Simulation summary

r2SCAN-D4//ωB97X-D3(BJ) run on gas-phase dissociation Mg(vinyl)Cl → Mg(vinyl) + Cl (remark: not checked against measurements) finished: bond cleavage energy at 0 K = 4.82 eV
ωB97M-V//ωB97X-D3(BJ) run on gas-phase dissociation InCpCl2 → InCpCl + Cl (remark: not checked against measurements) finished: bond cleavage energy at 0 K = 3.69 eV
CCSD(T)//ωB97X-D3(BJ) run on the gas-phase dissociation ZrCl2(OEt) → ZrCl(OEt) + Cl (remark: not checked against measurements; a ground state's spin is unsure) finished: bond cleavage energy at 0 K = 5.42 eV
r2SCAN-D4//ωB97X-D3(BJ) run on gas-phase dissociation HfCl4(NHMe2) → HfCl3(NHMe2) + Cl (remark: not checked against measurements) finished: bond cleavage energy at 0 K = 5.11 eV
PBE0-D3(BJ)//ωB97X-D3(BJ) run on the gas-phase dissociation BH2Br → BH2 + Br (remark: not checked against measurements) finished: bond cleavage energy at 0 K = 4.54 eV
PBE0-D3(BJ)//ωB97X-D3(BJ) run on the gas-phase dissociation GaH3(AsH3) → GaH2(AsH3) + H (remark: not checked against measurements) finished: bond cleavage energy at 0 K = 3.29 eV
ωB97M-V//ωB97X-D3(BJ) run on gas-phase dissociation SnMe2(tBu) → SnMe2 + tBu (remark: not checked against measurements) finished: bond cleavage energy at 0 K = 1.28 eV
r2SCAN-D4//ωB97X-D3(BJ) run on Ga + H2O dissociation channel of the isolated Ga(OH2) molecule (remark: not checked against measurements) finished: bond cleavage energy at 0 K = 0.24 eV
B2GP-PLYP-D3(BJ)//ωB97X-D3(BJ) run on gas-phase dissociation GeCl2(OiPr) → GeCl(OiPr) + Cl (remark: not checked against measurements) finished: bond cleavage energy at 0 K = 1.82 eV
ωB97M-V//ωB97X-D3(BJ) run on gas-phase bond fission of GeFBr yielding GeF + Br (remark: not checked against measurements) finished: bond cleavage energy at 0 K = 3.52 eV
ωB97M-V//ωB97X-D3(BJ) run on gas-phase fragmentation of CH2ClCH2Cl into two identical CH2Cl units, parent molecule: 1,2-dichloroethane (remark: not checked against measurements) finished: bond cleavage energy at 0 K = 3.67 eV
r2SCAN-D4//ωB97X-D3(BJ) run on gas-phase bond fission of BCl3(NH3) yielding BCl2(NH3) + Cl (remark: not checked against measurements) finished: bond cleavage energy at 0 K = 4.80 eV